Simulation summary

| crystal | symmetry | system | theory | remark | result |
|---|---|---|---|---|---|
| Sc2GaCu3O6 | C2/m | - | HSE | doubtful: it includes the strain energy of another functional's geometry | energy of mixing from ScCuO2 and GaCuO2 in the R-3m structure 26.18 meV/atom |
| LaNaOSe | P4/nmm | - | r2SCAN+D3(BJ)-ATM | - | calculated band gap 3.40 eV |
| MgCuPtZn3 | Amm2 | - | GGA-PBEsol | - | density of states within about 0.4 eV of the Fermi level 0.352 states/eV per atom; highest zone-centre vibration of the computed cell 308.0 cm⁻¹; energy of mixing from MgPt2Zn3 and MgCu2Zn3 in the P6/mmm structure -24.34 meV/atom |
| MgPb2Sn3Te6 | C2/m | - | GGA-PBEsol | - | volume 31.2 Å³/atom |
| rock-salt tin telluride | - | +2% biaxial strain in the (111) plane | r²SCAN | - | energy relative to the unstrained cell 5.445 meV/atom; mean in-plane stress, positive in tension 1.329 GPa |
| Be2HgZnTe4 | Cm | - | SevenNet-l3i5 (machine-learned potential) | - | volume 28.0 Å³/atom |
| TiCo5 | Cmmm | - | LDA | - | magnetic moment 0.85 μB/atom |
| BiSbSTe2 | Cm | - | HSE06+D3(BJ) | - | calculated band gap 0.79 eV |
| Li2BaCaP2 | P-3m1 | - | HSE | - | calculated band gap 1.37 eV |
| Mg2HgZn5Se8 | P3m1 | -1.5% uniaxial strain along [11-20] | r²SCAN | - | volume 24.2 Å³/atom |
| MoSi2-type Au2Al | I4/mmm | +1% biaxial strain in the (001) plane | HSE12 | - | lowest optical phonon at the zone centre (negative if imaginary) 88.91 cm⁻¹ |
| YRhF6 | R-3 | - | GGA-PBEsol | - | mean electronic relative permittivity 2.665; long-wavelength refractive index (mean over directions) 1.633 |